- hexagonal ruthenium (space group #194), Sn substituting for Ru at the (10-12) coherent twin boundary: RPBE on r²SCAN geometries (remark: not checked against measurements; the reference site may not be converged) segregation energy (on the tighter site in the fault plane, negative if bound) -0.053 eV, segregation energy (on the lowest site near the fault, negative if bound) -0.476 eV
- Zn substituting for one Co atom at a depth of 3.0 Å in Co/Si-terminated CoSi(100): BEEF-vdW on rescaled rev-vdW-DF2 geometries (remark: the same calculation in rev-vdW-DF2 missed its lab check on pure metals) segregation energy (from the like site 4.3 Å deep, negative if this site is favored) -0.28 eV
- Cu (space group Fm-3m), Sb on Cu's site at the top of the slip by 1/2[1-10] on (110): RPBE on r²SCAN geometries (remark: not checked against measurements) segregation energy (on the site nearest the fault plane, negative if bound) -0.229 eV
- hexagonal silicon carbide (space group #186), one Te atom in place of Si at a (4,4) stacking fault (quadruple Shockley type) on the (0001) plane, 4H polytype, Zhdanov stacking sequence running towards the silicon face, in the 0 charge state: PBEsol on r²SCAN geometries (remark: not checked against measurements) segregation energy (on the site nearest the fault plane, negative if bound) -0.145 eV, segregation energy (on the lowest site near the fault, negative if bound) -0.305 eV
- cubic tungsten (space group #229), Pt substituting for W at the (112) coherent twin boundary: PBEsol on r²SCAN geometries (remark: not checked against measurements) segregation energy (on the site nearest the fault plane, negative if bound) -0.629 eV, segregation energy (on the lowest site near the fault, negative if bound) -0.817 eV
- Si (space group Fd-3m), interstitial Ar at the extrinsic stacking fault on (111), charge 0: r²SCAN (VASP) (remark: not checked against measurements) segregation energy (on the lowest site in or beside the fault, negative if bound) -1.728 eV